DFT results

Formula, Symmetry, Functional, Result
triclinic Mo3O4(PO4)3, "P-1, triclinic", r2SCAN+U, magnetic moment 0.05 μ_B/atom
monoclinic C3H5CuIN3S, "P21/c, monoclinic", r2SCAN+rVV10, electron mass 6° off the ab-plane normal 1.7 m₀; b-axis electron effective mass 5.5 m₀; electron mass 6° off the a-axis 12 m₀
tetragonal RbCo2As2, "I4/mmm, tetragonal", r²SCAN, "lightness (L*) 68; a* 12; CIE b* 2; CIE 1976 a,b chroma 12"
trigonal AcAuSbH, "P3m1, trigonal", r2SCAN shifted to the HSE06 gap, computed blueshift of the absorption onset from the bandgap 0.85 eV; direct absorption onset at α = 10 μm⁻¹ 1.52 eV; coefficient of direct absorption for 589 nm light 40 per μm; photovoltaic efficiency limit of a 0.5 μm film from direct optical transitions 4.6 %